Computed values

- gaseous IrH(acac)(OH), acac: acetylacetonate: ωB97M-V//ωB97X-D3(BJ) S–T gap (E_triplet − E_singlet) 24.5 kJ mol⁻¹
- low-density amorphous InGaZnO4 (5.24 g/cm³), Zn atom (bonded to 4 O; 3.59 Å from the defect) at interstitial H (charge -1; as a hydroxyl; nearest metals Ga at 2.5 Å, In at 2.6 Å, In at 2.8 Å, In at 2.8 Å and In at 3.1 Å): r²SCAN (remark: such values missed their lab check; a learned potential made the glass; metals trap two of the electrons, and in HSE06 such forms are almost never as stable as charge +1) ⁶⁷Zn C_Q -22.6 MHz, asymmetry ηQ of the quadrupole coupling tensor 0.69
- Heusler Pd2ScAl: HSE (remark: not checked against measurements; the lattice has imaginary phonons at 295 K in one or more functionals) SF, summed over both spins 32.1 Å⁻², mean Fermi velocity vF 8.31 ×10⁵ m/s, Fermi-level DOS per atom 0.393 states/(eV atom)
- titanium(III) nitride in Fm-3m, No. 225, Cl trapped at a vacancy of Ti: PBEsol on rescaled r2SCAN geometries (remark: not checked against measurements; the small cell strains the interstitial, raising its energy) base-10 logarithm of the number of vacancies per host atom needed to bind half of the chlorine atoms at 100 °C -36.2, base-10 logarithm of the number of vacancies per host atom needed to bind half of the chlorine atoms at 400 °C -20.1, base-10 logarithm of the number of vacancies per host atom needed to bind half of the chlorine atoms at 800 °C -12.5
- single Pt atom on Se-deficient freestanding monolayer GaSe, one Se atom removed from the top surface: HSE06+rVV10 on r2SCAN+rVV10 geometries (remark: the same calculation in r2SCAN+rVV10 missed its lab check; the path crosses beside the opening) energy at the penetration transition state, referenced to the free atom -3.50 eV
- amorphous Si3N4 with 4.3 NH2 and 4.3 NH per nm², C atom (in C9H10O2Ru; bonded to 2 H, C and Ru) of reacted RuCpEt(CO)2 (inserted into a surface Si-N bond), coverage 0.86 per nm²: r2SCAN ΔSCF on r2SCAN+rVV10 geometries (remark: not checked against measurements; one small patch, and a learned potential made the glass; the surface is metastable, as it has a lower form; other products may be lower) core-level C 1s binding-energy shift (relative to C bonded to 2 H, C and Ru in gaseous RuCpEt(CO)2) -2.08 eV, initial-state part of the C 1s shift (relative to C bonded to 2 H, C and Ru in gaseous RuCpEt(CO)2) -1.23 eV, final-state (screening) part of the C 1s shift (relative to C bonded to 2 H, C and Ru in gaseous RuCpEt(CO)2) -0.85 eV
- monoclinic HfO2(010) between Pt(111) electrodes, Hf atom (bonded to 6 O at 2.00 to 2.23 Å; 3.0 Å into the monoclinic HfO2(010) from the electrode's outer plane) in a stack: PBEsol ΔSCF on r2SCAN geometries (remark: atoms' shifts narrowly missed their lab check; one small model of the interface; the shift's zero is unsure by a few tenths of an eV; the frozen core made Hf's shifts 21% too large in test molecules) ΔBE(Hf 4f) vs. the mean in monoclinic HfO2(010) at 3–5.5 Å from the metal -0.28 eV, initial-state term of the Hf 4f XPS chemical shift, measured from the mean peak position in monoclinic HfO2(010) at a distance of 3 to 5.5 Å from the metal 0.00 eV, Hf 4f core-level shift (CLS), final-state part only, relative to the mean BE 3–5.5 Å from the metal in the monoclinic HfO2(010) layer -0.28 eV
- amorphous Al2O3 surface bearing 7.2 OH groups per nm², reaction O-[C6H15Si]* + MoO2Cl2 → O-MoOCl2(O[C6H15Si])* at a full inhibitor layer of butyl(dimethylamino)dimethylsilane (bound by SiMe2(nBu)(NMe2) + H* → SiC6H15* + C2H7N; 2.7 per nm²), cell footprint 1.11 nm², gas pressure set to 10 Pa: transition-state theory on HSE06-D3(BJ)//r2SCAN+rVV10 (remark: not checked against measurements; a higher saddle may lie on the way; an unconfirmed saddle; one patch of a glass that a learned potential made; the product can fall back, so it assumes a further step that takes 1 s; the slab has a lower form; with estimated vibrations) log₁₀ of the net reaction rate per surface site (s⁻¹) at 250 °C, side reactions ignored -8.4, log₁₀ of the net reaction rate per surface site (s⁻¹) at 400 °C, side reactions ignored -8.8, log₁₀ of the net reaction rate per surface site (s⁻¹) at 550 °C, side reactions ignored -9.8
- gaseous AlCl(NMe3), name: chloro(trimethylamine)aluminium: r2SCAN-D4//ωB97X-D3(BJ) (remark: not checked against measurements) vertical IP 7.11 eV, AIE 6.60 eV
- the aqueous conversion of [Mg(OH)2(H2O)4] (distorted octahedral, singlet) to [Mg(OH)2(H2O)2] (tetrahedral, singlet), balanced by liquid water: ωB97M-V/SMD//B3LYP-D4 with no outer waters (remark: not checked against measurements) standard Gibbs energy change at 25 °C -14.4 kJ mol⁻¹
- metallic rhodium in Fm-3m, No. 225, Ge on Rh's site at the 1/2⟨110⟩ 60° dislocation, b = 1/2⟨110⟩, line direction ⟨110⟩, slip plane (111), defect spacing of 8.0 Å along the line: GGA-PBEsol dNN(Ge) in the bulk 2.66 Å, net charge on the germanium atom from Löwdin population analysis, in the bulk -0.36 e
- the gas-phase abstraction Ir(EtCp)(cod) + OH → Ir(cyclo[C(CH2CH2)CHCHCHCH])(cod) + H2O, cod: 1,5-cyclooctadiene: ωB97X-D3(BJ) ΔS‡(298 K, 1 bar) relative to separated reactants on the doublet surface -152.3 J/(mol K), ZPVE term in the enthalpy barrier for the doublet channel with respect to infinitely separated reactants -5.1 kJ mol⁻¹
- gas-phase electron-impact dissociative ionization BCl2(OSiH3) + e⁻ → Cl⁺ + BCl(OSiH3) + 2e⁻: PBE0-D3(BJ)//ωB97X-D3(BJ) (remark: not checked against measurements) 0 K thermochemical threshold energy 18.03 eV
- amorphous In-Zn mixed oxide with a molar In-to-Zn ratio of 1:1, O atom (bonded to 3 In and 1 Zn at 1.98 to 2.34 Å), quenched structure 4, no defects: r2SCAN with semicore states (remark: such values missed their lab check; a learned potential made the glass) C_Q (e²qQ/h) of ¹⁷O 2.78 MHz
- low quartz (silicon(IV) oxide), defect pair of a missing O atom and Si-site Mg, charge +1, spin 1/2, about C1 symmetry, nucleus: Mg with 3 O at 1.80 to 1.96 Å, part of the defect, 1.96 Å from the atom with the most spin: HSE (remark: HSE06, which gave the structure, may spread the hole too far; the isotropic part lacks core polarization) ²⁵Mg A-tensor eigenvalue closest to zero 2.91 MHz, intermediate-magnitude principal value of the ²⁵Mg hyperfine tensor 3.73 MHz, ²⁵Mg principal hyperfine coupling constant of largest magnitude 3.87 MHz
- AlBrCl adspecies on the Al termination of Al3Ti(110): RPBE//rev-vdW-DF2 (remark: the same calculation in rev-vdW-DF2 missed its lab check) formation energy relative to Al(s), HBr(g), HCl(g) and H2(g) -2.90 eV